Calculated properties

MgIn3Sn2 (No. 65) by optB88-vdW → electronic density of states near the Fermi level (within about 0.2 eV) 0.437 states/eV per atom